Computed values

## Sb₂Te₃, ultrathin sheet
hybrid DFT (HSE06) results
electron affinity: 4.29 eV